Simulation summary

bixbyite In2O3, magnesium–vacancy complex (MgIn–VIn), charge -1, spin 1/2, on the In site with 6 O at a mean 2.18 Å and the In site with 6 O at a mean 2.19 Å, about C1 symmetry, nucleus: In with 6 O at 2.14 to 2.42 Å, 3.28 Å from the atom with the most spin | PBEsol on HSE06 geometries (remark: the isotropic part lacks core polarization) | Fermi contact hyperfine parameter a of ¹¹⁵In -34.0 MHz | ¹¹⁵In anisotropic HF coupling A_aniso (A∥ = A_iso + 2A_aniso) 0.81 MHz